Within HISS, an O vacancy with 2 added H near the a-SiO2/a-InGaZnO4 interface (model 2) (at a depth of 1.3 Å in amorphous InGaZnO4 from interface 2) (remark: one site in one model; not checked against measurements) is found to have a binding energy (positive if bound) relative to 2 free H atoms (charge 0 before and after) of 4.28 eV and a binding energy (positive if bound) relative to 2 free H atoms (Fermi level at the CBM of amorphous InGaZnO4) of 5.27 eV.
Within HISS, complex of one oxygen vacancy and 2 hydrogen atoms near the a-Al2O3/a-InGa3Zn2O8 interface (at a depth of 0.3 Å in amorphous InGa3Zn2O8 from interface 1) (remark: one site in one model; includes a wider rearrangement of the stack; a lower structure may be missing; not checked against measurements) is found to have a binding energy (positive if bound) relative to 2 free H atoms (charge +2 before and after) of 4.62 eV.
Within HISS, complex of one oxygen vacancy and 2 hydrogen atoms near the a-HfO2/a-In3GaZn2O8 interface (at a depth of 0.0 Å in amorphous HfO2 from interface 2) (remark: one site in one model; includes a wider rearrangement of the stack; not checked against measurements) is found to have a binding energy (positive if bound) relative to 2 free H atoms (charge 0 before and after) of 4.66 eV.